[LDA (VWN)] Zn3AuMn4 (P4/mmm): DOS within ~0.2 eV of E_F = 0.730 states/eV per atom, near-E_F spin polarization = -33.72 %, largest atomic spin magnetic moment = 3.490 μ_B
[r²SCAN] Tl3In3LuMg (P-4m2): DOS within ~0.2 eV of E_F = 0.476 states/eV per atom
[GGA-PBE] ZrTiN2 (P4/mmm), +0.75% biaxial strain in the (100) plane: DOS within ~0.2 eV of E_F = 0.436 states/eV per atom, avg. Fermi velocity v_F = 7.027 10⁵ m/s, ΔE vs. the undeformed cell = 1.882 meV/atom, average of the two in-plane principal stresses (tension taken as positive) = 3.818 GPa
[GGA-PBE] WMoN2 (P3m1), +0.75% uniaxial strain along [0001]: DOS within ~0.2 eV of E_F = 0.674 states/eV per atom, ΔE vs. the undeformed cell = 0.850 meV/atom, longitudinal stress in uniaxial tension (+) or compression (−) = 3.195 GPa
[LDA] MnMgAs2 (R3m): DOS within ~0.2 eV of E_F = 0.560 states/eV per atom, avg. Fermi velocity v_F = 3.729 10⁵ m/s, near-E_F spin polarization = 12.80 %, largest atomic spin magnetic moment = 2.414 μ_B
[GGA-PBEsol] hcp osmium: DOS within ~0.2 eV of E_F = 0.571 states/eV per atom, avg. Fermi velocity v_F = 7.996 10⁵ m/s
[LDA] ZnCoPb2Se4 (P4/mmm): DOS within ~0.2 eV of E_F = 0.615 states/eV per atom, near-E_F spin polarization = -72.73 %
[LAK] MoLiN2 (R-3m): DOS within ~0.2 eV of E_F = 0.502 states/eV per atom, avg. Fermi velocity v_F = 3.784 10⁵ m/s
[r2SCAN+rVV10] PtSe, sheet: DOS within ~0.2 eV of E_F = 0.572 states/eV per atom
[GGA-PBE] CrMoB8 (C2/m), at 3 GPa: DOS within ~0.2 eV of E_F = 0.103 states/eV per atom
[TPSS] MoHfN (P3m1): DOS within ~0.2 eV of E_F = 0.315 states/eV per atom, avg. Fermi velocity v_F = 5.682 10⁵ m/s
[GGA-PBE] NiCoIrNb (Pmmm): DOS within ~0.2 eV of E_F = 0.597 states/eV per atom, avg. Fermi velocity v_F = 2.979 10⁵ m/s, near-E_F spin polarization = -49.82 %, largest atomic spin magnetic moment = 0.616 μ_B
[LDA] HfBe5 (P6/mmm), strained +4.5% in shear between [1-100] and [0001]: DOS within ~0.2 eV of E_F = 0.229 states/eV per atom, ΔE vs. the undeformed cell = 10.72 meV/atom, σ_shear = 7.861 GPa
[GGA-PBEsol] LiHfGe (I4/mmm): DOS within ~0.2 eV of E_F = 0.357 states/eV per atom
[LDA] Li4NiPdAs4 (C2/m), +0.5% biaxial strain in the (001) plane: DOS within ~0.2 eV of E_F = 0.206 states/eV per atom, ΔE vs. the undeformed cell = 0.317 meV/atom, average of the two in-plane principal stresses (tension taken as positive) = 0.626 GPa
[LDA] RuCo2PtAl4 (Cmmm), -1% biaxial strain in the (001) plane: DOS within ~0.2 eV of E_F = 0.334 states/eV per atom, ΔE vs. the undeformed cell = 2.302 meV/atom, average of the two in-plane principal stresses (tension taken as positive) = -3.358 GPa
[revPBE+D3(BJ)] InAu (P4/mmm), [001] axis strained uniaxially by +3%: DOS within ~0.2 eV of E_F = 0.288 states/eV per atom, ΔE vs. the undeformed cell = 6.449 meV/atom, longitudinal stress in uniaxial tension (+) or compression (−) = 2.733 GPa
[GGA-PBE] BeAu (Pm-3m): DOS within ~0.2 eV of E_F = 0.235 states/eV per atom, avg. Fermi velocity v_F = 13.19 10⁵ m/s
[GGA-PBEsol] InBSb2 (P-4m2), (001) biaxial strain, ε = +2% (remark: doubtful): DOS within ~0.2 eV of E_F = 0.130 states/eV per atom
[r²SCAN] orthorhombic ruthenium diboride: DOS within ~0.2 eV of E_F = 0.189 states/eV per atom
[rev-vdW-DF2] SnSi2CGe2 (P3m1): DOS within ~0.2 eV of E_F = 0.271 states/eV per atom
[GGA-PBE] Ti2TaN3 (R32): DOS within ~0.2 eV of E_F = 0.765 states/eV per atom
[r2SCAN+rVV10] AlCu2Ag (F-43m): DOS within ~0.2 eV of E_F = 0.254 states/eV per atom, avg. Fermi velocity v_F = 12.90 10⁵ m/s
[GGA-PBEsol] HfWTi2Si4 (Pm), +2% uniaxial strain along [010], other dimensions held: DOS within ~0.2 eV of E_F = 0.635 states/eV per atom, ΔE vs. the undeformed cell = 4.382 meV/atom, longitudinal stress in uniaxial tension (+) or compression (−) = 4.562 GPa
[GGA-PBE] Ni2CoFe (F-43m), at 3 GPa: DOS within ~0.2 eV of E_F = 1.121 states/eV per atom, avg. Fermi velocity v_F = 2.187 10⁵ m/s, near-E_F spin polarization = -70.68 %, largest atomic spin magnetic moment = 2.688 μ_B
[GGA-PBE] rock-salt titanium(III) nitride, [111] axis strained uniaxially by -2.4%: DOS within ~0.2 eV of E_F = 0.418 states/eV per atom, avg. Fermi velocity v_F = 7.052 10⁵ m/s, ΔE vs. the undeformed cell = 7.329 meV/atom, longitudinal stress in uniaxial tension (+) or compression (−) = -9.881 GPa
[SCAN] MoFeSn (P63/mmc), -2% biaxial strain in the (0001) plane: DOS within ~0.2 eV of E_F = 0.488 states/eV per atom, largest atomic spin magnetic moment = 2.585 μ_B
[GGA-PBE] Co7GeSi (P3m1): DOS within ~0.2 eV of E_F = 1.121 states/eV per atom, near-E_F spin polarization = -59.29 %, largest atomic spin magnetic moment = 1.550 μ_B
[GGA-PBE] Al2Au2YK (Cm): DOS within ~0.2 eV of E_F = 0.535 states/eV per atom
[AM05] PbSnSbCl (Amm2): DOS within ~0.2 eV of E_F = 0.328 states/eV per atom, avg. Fermi velocity v_F = 7.053 10⁵ m/s
[PBE+D3(BJ)] V2SSe2 (P-3m1), at 1 GPa (remark: doubtful): DOS within ~0.2 eV of E_F = 0.607 states/eV per atom, near-E_F spin polarization = 77.34 %
[LDA] AlHfB4 (Pmmm): DOS within ~0.2 eV of E_F = 0.136 states/eV per atom